Q: What does LAK on r2SCAN geometries give for an O atom (of a hydroxyl; neighbours Ga at 1.89 Å (which has 5 O), In at 2.09 Å (5 O); H at 1.013 Å; 1.01 Å from the defect) at an O vacancy holding two H (charge +2; as one H on metal and a hydroxyl; the missing O was bonded to 2 In and 1 Zn; nearest metals In at 2.0 Å, In at 2.3 Å, Zn at 2.7 Å, Ga at 3.4 Å and Ga at 3.6 Å) in amorphous InGaZnO4 (remark: such values missed their lab check; a learned potential made the glass; the structure isn't a minimum in HSE06; the sign means little, as η is near 1)?
A: The ¹⁷O quadrupole coupling constant (C_Q) is -3.67 MHz and the η (EFG) is 0.92.